First-principles data

freestanding (011)-oriented monoclinic Hf0.5Zr0.5O2 (P21/c) thin film with a thickness of 8 cation layers, Hf and Zr in alternate planes, with 3 HF taken up on each face per 38 Å² cell
functional: r2SCAN+rVV10
remark: not checked against measurements; sensitive to the arrangement of H
mean bond length of F bound to 1 cation (at the face with the higher vacuum level): 1.97 Å
mean Bader charge of F bound to 1 cation (at the face with the higher vacuum level): -0.74 e
average M–F_2c bond length at the higher-vacuum-level surface: 2.13 Å
average Bader charge of F bonded to 2 cations at the surface with the higher vacuum level: -0.77 e
average M–O_3c bond length at the higher-vacuum-level surface: 2.09 Å
average Bader charge of O bonded to 3 cations at the surface with the higher vacuum level: -1.30 e